Simulation summary

| crystal | symmetry | case | theory | electron affinity χ [eV] |
|---|---|---|---|---|
| orthorhombic copper cadmium germanium selenide (Cu2CdGeSe4) | Pmn2_1 | (110) surface plane, film 10.4 angstroms in thickness | r2SCAN | 4.0 |